Computed values

compound  space group  observed  theory  formation energy per atom [eV per atom]
C<sub>4</sub>H<sub>11</sub>NBr<sub>2</sub>  #62  -  r²SCAN+rVV10  -0.2
spinel MnO<sub>4</sub>Rh<sub>2</sub>  -  -  r²SCAN+U  -1.3
BeHfSi  #187  -  r²SCAN+rVV10  -0.7
Cu3Sn2Sb  P63/mmc  -  r²SCAN+rVV10  0.0
BaCu<sub>2</sub>NaSb<sub>2</sub>  #164  -  r²SCAN+rVV10  -0.5
CaMo<sub>2</sub>O<sub>4</sub>  #227  -  r²SCAN+U  -2.4
AgPd<sub>2</sub>Zn  #123  -  DFT-r2SCAN  -0.4
Ag<sub>3</sub>Hg<sub>2</sub>In  #13  -  DFT-PBEsol  0.0
Zn16Zr15TiN32  Pm  -  DFT-r2SCAN  -1.1
GeSSe  #122  -  DFT-PBEsol  -0.3
F<sub>2</sub>OS  #8  -  HSE06+D3  -1.6
GeO<sub>4</sub>Pt  #65  -  DFT-r2SCAN  -1.2
B<sub>2</sub>FeY  #62  -  DFT-r2SCAN  -0.4
Nb<sub>2</sub>O<sub>4</sub>Sr  #57  -  DFT-HSE06  -2.8
O<sub>3</sub>SbSc  #148  -  optB86b-vdW  -2.5
O<sub>2</sub>Si  #122  O2Si (low-quartz, P3121): formation enthalpy = -910.6 kJ/mol (298 K)  DFT-r2SCAN  -2.9
AlNScSi<sub>2</sub>Zr<sub>4</sub>  #12  -  DFT-PBEsol  -1.0
S<sub>2</sub>V  #122  -  DFT-r2SCAN  -0.8
Au<sub>2</sub>NPdV<sub>2</sub>  #164  -  DFT-r2SCAN  -0.6
AlBe<sub>3</sub>N<sub>7</sub>Ti<sub>4</sub>  #156  -  DFT-r2SCAN  -1.6
Mo<sub>4</sub>Si<sub>3</sub>Tc  #140  -  DFT-r2SCAN  -0.4
marcasite P<sub>2</sub>Ru  -  -  DFT-r2SCAN  -0.7
MgS<sub>4</sub>Sb<sub>2</sub>  #12  -  r²SCAN+rVV10  -0.7
Br<sub>2</sub>CNTaTi  #25  -  DFT-r2SCAN  -1.1